Computed values

Compound & Symmetry & Theory & Remark & Result \\
\hline
magnesium metagermanate & #140 & LAK & doubtful & hole mass (harmonic mean over directions) 2.012 m_e \\
Na2S & Pnma & PET-OMAD-S (machine-learned potential) & - & energy relative to the Fm-3m structure 27.90 meV/atom \\